Calculated properties

PBEsol ΔSCF on r2SCAN geometries predicts that a Pt atom (bonded to 1 F at 2.24 Å and 9 Pt at 2.65 to 3.02 Å; bonded to the added F; 0.3 Å into the electrode from the electrode's outer plane) at interstitial F (1.9 Å into the monoclinic HfO2(010) from the electrode's outer plane) in a stack of monoclinic HfO2(010) between Pt(111) electrodes (remark: atoms' shifts narrowly missed their lab check; one small model of the interface) has a core-level Pt 4f binding-energy shift (relative to the same atom without the defect) of 0.10 eV, an initial-state part of the Pt 4f shift (relative to the same atom without the defect) of 0.38 eV and a final-state (screening) part of the Pt 4f shift (relative to the same atom without the defect) of -0.28 eV.